Formula, Case, Theory, Remark, Result
"a 2-atom Co cluster on Si(111), with one CH3 on each top Si atom", "lowest form found, unreacted with the surface", rev-vdW-DF2, the same calculation in r2SCAN+rVV10 missed its lab check; may include a change of the surface itself; an atom lies within the surface; the lowest form lies wholly beneath the top layer; includes the cost of raising sunken adatoms to the surface; a much lower form may have been missed; the flat form isn't level, "per-atom dissociation energy of the supported cluster into isolated adatoms 0.23 eV; single-atom removal energy, referenced to an isolated adatom on the surface 0.46 eV"
cluster of 4 Zn atoms on α-cristobalite SiO2(101) terminated by 2.4 OSi(CH3)3 and 2.4 OH groups per square nanometer, "lowest total energy among the structures sampled, no cluster-surface reaction", r2SCAN+rVV10, this method missed its lab check; an atom lies within the surface; includes the cost of raising sunken adatoms to the surface, per-atom dissociation energy of the supported cluster into isolated adatoms 0.22 eV